Computed values

According to DFT-PBEsol, RuFe2Pt in P4/mmm (+1.6% uniaxial strain along [110]) has a magnetic moment of 0.00 μ_B/atom.
At the DFT (LDA) level, tetragonal MnFe₂CoNi₈ in P4/mmm shows a magnetic moment of 1.22 μ_B/atom.
At the DFT-PBEsol level, Cs2CrCl4 in I4/mmm (-1% biaxial strain in the (001) plane) shows a magnetic moment of 0.57 μ_B/atom.
According to DFT-PBE, tetragonal MnFeNi₆ in P4/mmm (+3.6% [001] uniaxial strain) has a magnetic moment of 1.23 μ_B/atom.